{"compound": "the aqueous cleavage of the Si-N bond of Si(NH2)2(OH)-NH2 (a cluster model of silicon nitride) by OH⁻", "system": "3 further explicit waters, etchant at 1 mol/L, associative path", "method": "r2SCAN-D4/SMD//B3LYP-D4", "remark": "this method missed its lab check", "G_rel of the reactant complex (RC) at 25 °C, with the infinitely separated reactants set to zero [kJ/mol]": 0.3, "Gibbs free energy of the first transition state (Si-O bond formation and H transfer) relative to the separated reactants at 25 °C [kJ/mol]": 60.4, "free energy of intermediate 1 (adduct) at 25 °C with respect to the separated reactants [kJ/mol]": 27.1, "relative Gibbs energy of TS2 (hydrogen transfer, 25 °C, separated reactants as zero) [kJ/mol]": 30.4, "ΔG(separated reactants → adduct Int2) at 25 °C [kJ/mol]": 10.4, "Gibbs energy ΔG of the Si–N bond-breaking transition state TS3 at 25 °C referenced to infinitely separated reactants [kJ/mol]": 12.7}
{"compound": "CN-for-Te substitution in a suspended 2H-MoTe2 monolayer", "method": "hybrid DFT (HSE06)", "remark": "such values missed their lab check", "(+1/0) charge transition level above the VBM [eV]": 0.80, "donor ionization energy (+1/0) [eV]": 0.77, "ε(+1/0) − E_vac [eV]": -4.42, "acceptor ionization energy (0/−1) [eV]": 1.36, "(0/−1) charge transition level below the CBM [eV]": 0.20, "ε(0/-1) − E_vac [eV]": -3.85}
{"compound": "neutral Ar atom interacting with a neutral Cd atom in vacuum", "system": "in the lowest electronic state located", "method": "scalar-relativistic r2SCAN", "remark": "the basis may hold a barely bound electron too tightly", "energy of the HOMO with the atoms 0.45 Å apart [eV]": -0.72}
{"compound": "methylated amorphous SiO2 as a model for SiOCH, with 2.8 Si–CH3 nm⁻² and 1.4 OH nm⁻²", "system": "reaction OH* + aniline → NHPh* + H2O, 1.45 nm² supercell, gas pressure 10 Pa", "method": "transition-state theory on optB88-vdW//r2SCAN+rVV10", "remark": "r2SCAN+rVV10 missed its lab check on sticking probabilities; one patch of a glass that a learned potential made; the slab may have a lower form; with estimated vibrations", "E_a(from adsorbed state, 250 °C) in the Arrhenius rate law [eV]": 1.71, "log10[k(250 °C)/s⁻¹] for the adsorbed precursor state reacting": -4.6, "log10 of the rate constant of the reverse reaction in s⁻¹ at 250 °C": 3.0, "log10 of the reaction probability at 250 °C": -12.3}